According to WC, a 2D sheet of InGa2TeSe2 has a conduction-band effective mass of 0.16 mₑ.
At the rVV10 level, C3H7NO2S [P2_12_12_1, #19] shows a conduction-band effective mass of 2.39 mₑ.
According to GGA-PBEsol, KNbI5Cl [P1, #1] has a conduction-band effective mass of 1.04 mₑ.
At the GGA-PBEsol level, Hf2N2Se [P6_3/mmc, #194] (+1.6% biaxial (0001) strain at constant perpendicular cell length) shows a conduction-band effective mass of 0.43 mₑ.
At the r²SCAN level, InGaS3 [P6_1, #169] ((0001) biaxial strain, ε = +1%) shows a conduction-band effective mass of 0.26 mₑ.
At the HLE16 level, Sb6TeO12 [R-3, #148] (remark: doubtful) shows a conduction-band effective mass of 2.79 mₑ.
At the r²SCAN level, Ag3InAl2Se6 [I-4] (at 2 GPa) shows a conduction-band effective mass of 0.15 mₑ.
At the GGA-PBEsol level, HgZn4SSe4 [I-4m2] shows a conduction-band effective mass of 0.07 mₑ.
According to GGA-PBEsol, La2YIn3Se6 [C2/m, #12] (remark: doubtful) has a conduction-band effective mass of 0.69 mₑ.
At the OFR2 level, Cs2SnClBr5 [I4mm, #107] shows a conduction-band effective mass of 0.39 mₑ.
At the DFT-LDA level, NaCdI3 [R-3] shows a conduction-band effective mass of 0.23 mₑ.
According to HSE, HfZr3Co4Fe4In4 [P-43m, #215] (remark: doubtful) has a conduction-band effective mass of 0.47 mₑ.
At the r²SCAN level, RbSc2TlSe4 [P-6m2, #187] shows a conduction-band effective mass of 0.84 mₑ.
According to MS0, ordered Mg0.5Cd0.5Se [P-4m2, #115] (using the MgCdS2 cell parameters) has a conduction-band effective mass of 0.19 mₑ.
At the r²SCAN+D3(BJ) level, C8H6I2N2 [Pca2_1, #29] shows a conduction-band effective mass of 1.49 mₑ.
At the AM05 level, CsKLiSb [P2_1/m, #11] shows a conduction-band effective mass of 0.17 mₑ.
According to r²SCAN, KB2AsO6 [R-3] (on the lattice of KB2SbO6) (remark: doubtful) has a conduction-band effective mass of 1.06 mₑ.
At the GGA-PBEsol level, SrBaO4 [C2/m] shows a conduction-band effective mass of 0.58 mₑ.
At the WC level, Cs3MoO3H3 [R3, #146] (-1% [1-100] uniaxial strain) shows a conduction-band effective mass of 1.06 mₑ.
According to PBEsol+D3(BJ), C2H6Hg [P2_1/c, #14] (external pressure of 0.5 GPa) has a conduction-band effective mass of 0.82 mₑ.
At the r²SCAN+D4 level, C2H5F6N2As [P2_1/c, #14] shows a conduction-band effective mass of 1.19 mₑ.
At the GGA-PBEsol level, BeCd4Te5 [I-4, #82] shows a conduction-band effective mass of 0.09 mₑ.
According to DFT-LDA, ordered SnS1.5Se0.5 [P-1, #2] (remark: doubtful) has a conduction-band effective mass of 0.36 mₑ.
At the WC level, Pb4ZnS5 [I4, #79] (using the Pb4CdS5 cell parameters) shows a conduction-band effective mass of 0.27 mₑ.
According to r²SCAN, Ba2GeSe4 [P21/m] (+3% biaxial strain in the (100) plane, other dimensions held) has a conduction-band effective mass of 0.42 mₑ.
At the vdW-DF-C09 level, Zn2Pb4I11Br [Pm, #6] shows a conduction-band effective mass of 0.33 mₑ.
According to GGA-PBEsol, α-AgGaO2 [R-3m] (+2.25% biaxial strain in the (0001) plane) has a conduction-band effective mass of 0.32 mₑ.
According to r²SCAN, LiNbO3-type ZnSnO3 [R3c] (+1.5% biaxial strain in the (11-20) plane, other dimensions held) has a conduction-band effective mass of 0.21 mₑ.
According to GGA-PBEsol, Ga4B2N4AsP [Cm, #8] (remark: doubtful) has a conduction-band effective mass of 0.21 mₑ.
At the rVV10 level, C8H20AuF6N4P [C2/m] (at 2 GPa) (remark: doubtful) shows a conduction-band effective mass of 1.62 mₑ.
At the r²SCAN level, GdAgS2 [I41md] shows a conduction-band effective mass of 0.26 mₑ.
At the r²SCAN level, La2Te2HF [P-6m2, #187] shows a conduction-band effective mass of 0.37 mₑ.